Calculated properties

At the HSE12 level, CoIrPt₂Si₂ (P4̄m2, no. 115) (remark: doubtful: it includes the strain energy of another functional's geometry) shows an E_mix (ref. CoPtSi and IrPtSi, both P4/nmm) of -15.19 meV atom⁻¹.

According to DFT-LDA, CoIr₃Pt₄Si₄ (I4̄2m, no. 121) (remark: doubtful: it includes the strain energy of another functional's geometry) has an E_mix (ref. CoPtSi and IrPtSi, both P4/nmm) of 6.656 meV atom⁻¹.